compound, symmetry, functional, remark, average volume per atom [Å³ per atom]
CaFe2Si4O12, "C2, #5", GGA-PBEsol, not the ground state, 11.4